DFT results

* clean (0001) face of Al$_2$O$_3$ in the alpha phase, N atom (in C4H12NSi; bonded to 2 C and Si, and to Al of the surface) of reacted SiMe2(NMe2)2 (split into C4H12NSi (on Al and O) and C2H6N (on Al)), surface coverage 0.73 nm⁻²: r2SCAN ΔSCF on r2SCAN+rVV10 geometries (remark: its lab check passed, but had no case like this; other products may be lower) binding energy E$_b$ of the nitrogen 1s level with respect to the vacuum level of the surface without adsorbates (calibrated to one measured line) 404.63 eV
* gallium interstitial in methylated silica glass (SiCOH) with two methyls per three silicon atoms, net charge 0, mean of per-cell minimum-energy sites: r²SCAN (remark: not checked against measurements; the glass is a bond-switching model) formation energy with μ_Ga = E(bulk Ga) 2.59 eV, solution energy (atomic Ga reference) -0.25 eV
* amorphous In-Ga-Zn oxide (In:Ga:Zn = 2:3:1), O atom (bonded to 2 Ga and 2 Zn at 1.88 to 2.12 Å), defect-free, quenched sample 1: HSE06 on r2SCAN geometries (remark: such values missed their lab check; a learned potential made the glass) C_Q (e²qQ/h) of ¹⁷O -3.17 MHz
* breaking of the silicon-silicon bond in Si(OH)$_3$-SiH$_3$ (a molecular model of silicon) by liquid water, model with 6 extra explicit waters, reacting associatively in pure water: ωB97M-V/SMD//B3LYP-D4 (remark: this method missed its lab check; in ωB97M-V/SMD it lies below a neighboring minimum, so is no barrier from that side) ΔG at 25 °C from the separated reactants to the first transition state (Si–O bond formation with hydrogen transfer) 73.7 kJ mol⁻¹
* CuAu-ordered GaAlAs2 [P-4m2], Ir on Al's site, an ordered alloy: r2SCAN with HSE06 band edges most positive thermodynamically stable charge state 2 e
* anti-CdI2-type dititanium oxide: rev-vdW-DF2 average volume per atom 12.1 A^3/atom
* amorphous InGaZnO4, Zn atom (neighbours O at 1.96, 1.97, 1.97 and 2.08 Å; H at 1.73 Å; nearest metal Zn at 2.79 Å; 1.73 Å from the defect) at interstitial H (charge 0; as H on metal; nearest metals Zn at 1.7 Å, Zn at 1.8 Å, In at 2.4 Å, Zn at 2.5 Å and In at 3.2 Å): r²SCAN (remark: a learned potential made the glass; the isotropic part lacks core polarization; this form is never the stable one in HSE06) contact hyperfine coupling to the Zn-67 nucleus -38.0 MHz, ⁶⁷Zn hyperfine principal value (smallest in magnitude) -25.7 MHz, principal ⁶⁷Zn hyperfine coupling constant of intermediate magnitude -35.8 MHz, ⁶⁷Zn hyperfine coupling A$_{zz}$ (largest-magnitude principal value) -52.5 MHz
* 3C-silicon carbide [#216], substitutional boron on the silicon site, defect charge of -1: PBEsol shortest B–C distance around B (×4) 1.76 angstrom, B–C stretching force constant for the 4 nearest C neighbors 3.2 eV/Å²
* niobium [#229], hydrogen in an interstitial position: r²SCAN (remark: not checked against measurements) relative formation energy of H (most stable site = 0) 0.00 eV
* AsH$_3$ adsorbed on the α-cristobalite SiO$_2$ (101) surface with 2.4 OSiMe3 nm⁻² and 2.4 OH nm⁻², 0.61 intact molecules per nm²: HSE06-D3//r2SCAN+rVV10 (remark: not checked against measurements; one of several forms of this termination) electronic adsorption energy ΔE$_{ads}$, exothermic negative -0.43 eV
* amorphous As2Se3, reaction As-As + H2O → As-OH + H-As of one molecule with one As-As bond, at one 2.57 Å bond picked for a low transition state and for a low product, with the attacked As bonded to 2 Se and 1 As, and the leaving As to 2 Se and 1 As at angles of 97° and 98° to the bond: rev-vdW-DF2 on r2SCAN+rVV10 geometries (remark: not checked against measurements; a learned potential made the glass) energy of the molecular precursor state relative to the gas-phase molecule plus the empty glass -0.33 eV
* CH$_2$C(C)CCHCHC(C)CCHO on Ru(0001): rev-vdW-DF2 (remark: this method missed its lab check) formation energy taking CH$_4$(g), H$_2$O(g) and H$_2$(g) as reference states 10.61 eV
* gas-phase electron-impact dissociative ionization SnBr$_3$ + e⁻ → Br⁺ + SnBr$_2$ + 2e⁻: PBE0-D3(BJ)//ωB97X-D3(BJ) (remark: not checked against measurements) thermochemical threshold E$_{th}$(0 K) 13.29 eV
* HfF$_4$ (amorphous), reaction Hf* + 4 F* + H2(g) → Hf vacancy + HfHF3(g) + HF(g) at a top Hf atom (originally bonded to 6 F), surface unit cell of 1.39 nm²: r2SCAN+rVV10 (remark: this method missed its lab check on which materials etch; one site of one small amorphous model) overall reaction energy per removed atom 5.15 eV
* Si DB backed by three C atoms near the 4H-SiC(1-100)/SiO$_2$ interface, 0.4 Å into the 4H-SiC from interface 2, Fermi level at the VBM of 4H-SiC, against H2 molecules: HISS (remark: one site in one model; a nearby site is lower; a lower state of another sort isn't counted; not checked against measurements) formation energy relative to the H-passivated site (q = 0) 1.60 eV
* nitrogen at the coincidence-site-lattice interface between iridium (111) and nitrogen-terminated TiN(111), one impurity atom per 1.02 nm², near-coincidence match of 16:13 surface cells, in-plane rotation 13.9°, misfit accommodated by straining TiN 0.8% and 0.8%: r²SCAN (remark: this method missed its lab check; an idealized interface, with no sites tried inside the TiN) Rice-Wang embrittlement energy per solute atom, signed negative for embrittlers and positive for cohesion enhancers, solute ending up on the Ir fracture surface -2.24 eV, solute-induced change in work of separation, with the solute on the Ir side after fracture -0.35 J/m²